First-principles data

- BiTe in P-3m1, -3% biaxial strain in the (0001) plane, other dimensions held: PBE+D3(BJ) theoretical band gap 0.00 eV